First-principles data

1. W2SeTe3, sheet: optPBE-vdW (remark: doubtful) electron affinity 3.75 eV
2. BaSe2S (P-421m), (100) facet, film thickness 7.1 Å: PBEsol electron affinity 3.90 eV
3. Zn3S2Te (Imm2), (010) surface, 11.9 Å film: PBEsol electron affinity 3.76 eV
4. In3GaAsSb3 (R3m), (11-20) facet, film thickness 11.2 Å: r2SCAN electron affinity 4.07 eV
5. AgIn2PSe2 (I-4m2), (100) facet, film thickness 4.2 Å: MS1 electron affinity 4.06 eV
6. NaGaAs (C2/m), (001) facet, film thickness 7.1 Å: HISS electron affinity 2.12 eV
7. Hf5S5Se3Te2 (Cm), 2D sheet, 1-layer: r2SCAN+D3(BJ) electron affinity 4.79 eV
8. SrYCuSe3 (P21/m), (001) surface, 8.7 Å film: PBEsol electron affinity 3.49 eV
9. Cu2CdSiS2Te2 (Fmm2), (110) facet, film thickness 8.6 Å: PBEsol electron affinity 4.88 eV
10. Mg2CuAs2O8 (P-1), (001) facet, film thickness 6.2 Å: PBEsol electron affinity 6.23 eV
11. cubic ZnO2, (110) facet, film thickness 8.6 Å: PBEsol electron affinity 4.05 eV
12. LiBC (P63/mmc), (11-20) facet, film thickness 5.5 Å: vdW-DF-cx electron affinity 3.39 eV